DFT results

Formula	Case	Functional	Remark	Change in slab spin moment due to the molecular overlayer (ferromagnetic state) [μB per molecule]
bare Ni(111)	ordered monolayer of the thiol C12H23F3S (R-SH → RS* + ½ H2, R = 12,12,12-trifluorododecyl), 3.85 molecules per nm², 1 per cell	rev-vdW-DF2	not checked against measurements; uncertain by about 0.2 μB	-0.3